First-principles data

Task: estimate the RPBE//rev-vdW-DF2 result for Si(CH3)3/Mo(110) (remark: the same calculation in rev-vdW-DF2 missed its lab check).
Answer: reaction energy to form it from the gases CH4, SiH4 and H2 0.89 eV

Task: estimate the rev-vdW-DF2 result for solid Al(PMe3)Cl3 (molecular crystal, space group P21/m, 2 formula units per primitive cell) (remark: this method missed its lab check on differences between like compounds; this functional's sublimation energies depend on the pseudopotentials).
Answer: static sublimation energy without vibrational contributions 108.5 kJ mol⁻¹, enthalpy of sublimation at 298 K 103.7 kJ mol⁻¹, cohesive energy of the crystal relative to unrelaxed molecules 124.7 kJ mol⁻¹ and ΔE_intra (crystal conformation → relaxed gas-phase conformation) -16.2 kJ mol⁻¹

Q: What does HSE06 on r2SCAN geometries give for a Zn atom (neighbours O at 1.87, 1.91 and 1.97 Å; nearest metal Ga at 2.88 Å; 2.3 Å from the defect) at an O vacancy (charge +2; the missing O was bonded to 1 Ga and 3 Zn; nearest metals Zn at 2.1 Å, Zn at 2.2 Å, Zn at 2.3 Å, Ga at 2.4 Å and Zn at 3.5 Å) in a-GaZnO (Ga:Zn = 1:5) (remark: such values missed their lab check; a learned potential made the glass; includes a lasting rearrangement of the glass)?
A: The C_Q (e²qQ/h) of ⁶⁷Zn is 51.8 MHz and the ηQ is 0.28.

Q: What does RPBE//rev-vdW-DF2 give for the reaction Al(CH3CH(CH2)CH3)2(CH3O)* → Al(CH3CH(CH2)CH3)2* + CH3O* on Al-terminated Al3Ta(110) (remark: a bond is so stretched that an adsorbate may be little more than its pieces)?
A: The ETS − EIS, with the adsorbed reactant as initial state is 0.78 eV.

Q: What does DFT-r2SCAN give for polar orthorhombic HfO2 (space group 29) with cation-site Co at 3.12% and compensating O vacancies on 1.56% of the O sublattice (stress-free, one quasi-random Hf31CoO63 cell, lowest unconstrained path found for polarization reversal in 32 formula units) (remark: not checked against measurements)?
A: The energy barrier for polarization reversal is 61.4 meV per formula unit.

Task: estimate the r2SCAN+rVV10 result for the tetragonal (P42/nmc) phase of ZrO2 doped with Gd on 6.25% of cation sites, with 1.56% of the O sites vacant for charge compensation (clamped to the polar phase's (111) plane at 0% biaxial strain, in its own lowest orientation, one quasi-random Zr30Gd2O63 cell).
Answer: Gd effective coordination number 7.8, mean bond length at Gd sites 2.344 Å, Zr effective coordination number 6.7, mean bond length at Zr sites 2.156 Å, O effective coordination number 3.4 and mean bond length at O sites 2.165 Å

Q: What does HSE06 on r2SCAN geometries give for an In atom (bonded to 5 O; 3.88 Å from the defect) at an O vacancy (charge 0; the missing O was bonded to 3 In and 1 Ga; nearest metals In at 1.5 Å, In at 1.9 Å, Ga at 2.4 Å, In at 2.8 Å and Zn at 3.2 Å) in a-InGaZnO (In:Ga:Zn = 2:1:1) (remark: such values missed their lab check, which had only other elements; a learned potential made the glass; includes a lasting rearrangement of the glass)?
A: The indium-115 quadrupolar coupling C_Q is 231 MHz.

Q: What does ωB97M-V/SMD//B3LYP-D4 give for the third transition state (TS3) on the pathway in which HF2⁻ attacks Si(OSiH3)2(OH)-OH (a cluster representing SiO2) in water and cleaves its Si–O bond (3 further explicit waters, etchant at 1 mol/L, associative path; at this point: Si-O breaks)?
A: The WBI(Si–O_leaving) is 0.25, the IAO partial charge of the central Si is 1.93 e and the q_IAO(leaving O) is -0.73 e.

Q: What does r2SCAN on r2SCAN+rVV10 geometries give for intact adsorbed acetic acid on amorphous HfO2 with 6.7 OH groups/nm² (coverage 0.84 per nm²) (remark: one small patch, and a learned potential made the glass)?
A: The adsorbate-induced VL shift vs. the surface before adsorption is -0.19 eV.

Task: estimate the optB88-vdW//r2SCAN+rVV10 result for the reaction Hf(NMe2)4 → Hf(NMe2)3* + NMe2* (Hf(NMe2)4 = tetrakis(dimethylamido)hafnium) at a full inhibitor layer of butanethiol (bound by BuSH → C4H9S* + ½ H2; 6.1 per nm²) on bare Cu(111) (1.48 nm² cell) (remark: not checked against measurements; a surface atom is drawn up, over an unknown barrier; from a constrained structure, not a true saddle; its electronic state is in doubt).
Answer: apparent activation energy relative to the separated reactants 2.95 eV and Ea from the adsorbed state 3.67 eV

Q: What does LAK on r2SCAN geometries give for an O atom (bonded to 2 In and 2 Ga; 3.41 Å from the defect) at interstitial H (charge +1; as a hydroxyl; nearest metals Ga at 2.5 Å, Zn at 2.6 Å, In at 2.7 Å, In at 2.9 Å and In at 3.1 Å) in a-InGaZnO (In:Ga:Zn = 3:1:1) (remark: such values missed their lab check; a learned potential made the glass)?
A: The C_Q(¹⁷O) is 1.19 MHz.

Task: estimate the ωB97M-V//r2SCAN+rVV10 result for the etch step (*O)Si(CH3)3 + HI(g) → (*O)SiI(CH3)2 + CH4(g) (HI replacing CH3) on α-cristobalite SiO2(101) with 2.4 OSiMe3 and 2.4 OH per nm² (1.63 nm² cell) (remark: not checked against measurements).
Answer: adsorption energy before reaction (negative if bound) -0.19 eV, energy change of reaction, separated reactants to products after desorption -1.01 eV, E_rxn at the best site found, isolated reactants to isolated products -1.05 eV, E(adsorbed products) − E(separated reactants) -1.23 eV and energy of the desorbed gaseous product relative to its adsorbed state 0.22 eV

Q: What does CCSD(T)//ωB97X-D3(BJ) give for the gas-phase ion-pair formation e⁻ + BMe(OMe) → B(OMe)⁺ + CH3⁻ + e⁻ (remark: not checked against measurements)?
A: The thermochemical threshold at 0 K is 11.27 eV.

Task: estimate the LAK result for an extra O atom at an interstitial site in a stack of amorphous HfO2 between TaN(001) electrodes (2.1 Å from the electrode's outer plane at interface 1, 8.0×10¹³ per cm²) (remark: one site in one model; not checked against measurements).
Answer: formation energy with EF at the electrode Fermi level, relative to O2 molecules -5.27 eV

Task: estimate the optB88-vdW//rev-vdW-DF2 result for bond scission in CH3CH2CH2CH3* yielding CH3CH2CH2CH2* + H* on hexagonal MoSi2(10-11) terminated by Si atoms (remark: the same calculation in rev-vdW-DF2 missed its lab check).
Answer: ETS − EIS, with the adsorbed reactant as initial state 1.62 eV and TS energy vs. gas-phase reactant 1.12 eV

Task: estimate the DFT (LDA) result for Co at the Σ5 (210)[001] symmetric tilt grain boundary in fcc Ir (substituting for Ir, 6.05 solute atoms per nm²).
Answer: m_Co, magnetic moment of the Co solute 1.05 Bohr magnetons

Q: What does r2SCAN-D4//ωB97X-D3(BJ) give for the gas-phase ion-pair formation e⁻ + SiCl3(O2CH) → SiCl3⁺ + O2CH⁻ + e⁻ (remark: not checked against measurements)?
A: The thermochemical threshold at 0 K is 9.33 eV.

Task: estimate the transition-state theory on r2SCAN+rVV10 result for the reaction Ru(tmm)(CO)3 → RuC7H6O3* (in which the surface's Si-N bond parts; Ru(tmm)(CO)3 = tricarbonyl(trimethylenemethane)ruthenium) on a-Si3N4 with 4.3 F/nm² and 4.3 NH/nm² (1.16 nm² cell, gas at 10 Pa) (remark: this method missed its lab check on sticking probabilities; its edge-sharing tetrahedra may be unusually reactive; one patch of a glass that a learned potential made; the slab has a lower form; with estimated vibrations).
Answer: log10(ν / s⁻¹) of the reaction out of the adsorbed state at 250 °C 12.4 and log10 of the rate constant from the adsorbed state in s⁻¹ at 250 °C -6.4

Task: estimate the ωB97M-V//ωB97X-D3(BJ) result for the gas-phase dissociation MoCpCl2⁻ → MoCpCl⁻ + Cl (remark: not checked against measurements).
Answer: reaction energy for dissociation at 0 K 4.76 eV

Task: estimate the transition-state theory on PBE0-D3(BJ) with Lindemann falloff result for the gas-phase reaction SiH3OH → SiH2O + H2 (remark: the same calculation in ωB97M-V missed its lab check on main-group rates).
Answer: log10(k_uni/s⁻¹) at 300 °C, 100 Pa N2 buffer gas -11.6

Q: What does ωB97M-V//ωB97X-D3(BJ) give for the gas-phase dissociation Hf(SiMe3)(OMe)3 → Hf(OMe)3 + SiMe3 (remark: not checked against measurements)?
A: The bond dissociation energy D_0 is 2.88 eV.

Task: estimate the HSE06 on r2SCAN+rVV10 geometries result for Pca2₁ Hf0.5Zr0.5O2 with 6.25% Ge on the cation sites ((111) film at +2% biaxial strain, one quasi-random Hf15Zr15Ge2O64 cell, uniform polarization reversal with oxygen crossing the cation planes, through Pbcm) (remark: not checked against measurements).
Answer: energy barrier for polarization reversal 227.9 meV per formula unit

Q: What does r2SCAN+rVV10//rev-vdW-DF2 give for the reaction Ta(N(CH3)2)5(NH3)* → Ta(N(CH3)2)5* + NH3* on N-terminated ε-TaN(10-11) (remark: this method puts whole depositions too far uphill)?
A: The energy of reaction with all species adsorbed separately is -2.42 eV.

Task: estimate the optB88-vdW//rev-vdW-DF2 result for the dissociation of Mo(NH)(PF3)3* into Mo(PF3)3* and NH* on Mo/N-terminated β-Mo2N(001) (remark: this method puts whole depositions too far uphill).
Answer: energy of reaction with all species adsorbed separately 0.03 eV